Simulation summary

DFT-r2SCAN run on PtSi64 [R-3m], interstitial Zn (remark: with the framework broken) finished: binding energy of an extra zinc atom to the host lattice = -2.10 eV
DFT-r2SCAN run on Ni3N [P6322], Zn interstitial defect finished: binding energy of an extra zinc atom to the host lattice = -2.57 eV, insertion voltage for a single Zn atom = -1.29 V, lattice volume expansion due to a single zinc interstitial = 19.3 Å^3, Zn-induced change in net cell magnetic moment (one atom added) = 0.00 μB
DFT-r2SCAN run on NiCu15 [P-6m2], Zn interstitial defect (remark: with one Cu atom pushed out of its site, with the framework broken) finished: binding energy of an extra zinc atom to the host lattice = -2.96 eV
DFT-r2SCAN run on Sc2GeN [P63/mmc], Zn interstitial defect finished: binding energy of an extra zinc atom to the host lattice = -0.97 eV, insertion voltage for a single Zn atom = -0.48 V, lattice volume expansion due to a single zinc interstitial = 16.1 Å^3, Zn-induced change in net cell magnetic moment (one atom added) = 0.00 μB
DFT-r2SCAN run on VMoC [P3m1], Zn interstitial defect (remark: with one C atom pushed out of its site, with the framework broken) finished: binding energy of an extra zinc atom to the host lattice = -4.22 eV